Computed values

compound	space group	case	theory	remark	result
monoclinic Sr₂ScNbO₆	C2/m	+3.6% shear strain between [001] and [010]	HSE06+BSE	-	binding energy of the lowest direct exciton 0.621 eV; refractive index at 589 nm with excitons 2.284
rhombohedral CdLu₂SiO₆	R-3	-	r²SCAN	doubtful	hole mass (harmonic mean over directions) 2.015 m_e
zinc-blende AlN	-	+3.6% shear strain between [001] and [110]	HSE06	-	lowest optical phonon at the zone centre (negative if imaginary) 650.4 cm⁻¹
cubic NiAgGaAl	F-43m	on the lattice of NiCuGaAl	r²SCAN	-	density of states within about 0.2 eV of the Fermi level 0.206 states/eV per atom; mean Fermi velocity 11.66 10⁵ m/s; largest spin moment on one atom 0.000 μB; Drude plasma energy (mean over directions) 7.771 eV; resistivity times mean free path, ρλ (mean over directions) 9.528 10⁻¹⁶ Ω m²
monoclinic Ga₂BNP₂	Cm	-	GGA-PBEsol	doubtful: the gap is so narrow that the bands may be inverted	hole mass (harmonic mean over directions) 0.281 m_e
tetragonal ordered Ge₀.₂₅Si₀.₇₅	P-4m2	at 1 GPa	PET-MAD-S 1.6 (machine-learned potential)	-	volume 20.5 Å³ per atom
MgScTa	P3m1	-	PBEsol+SOC	-	calculated band gap 0.00 eV
triclinic Zr₂Ta₃Nb₃O₁₂	P1	-	r²SCAN	-	static permittivity 13.7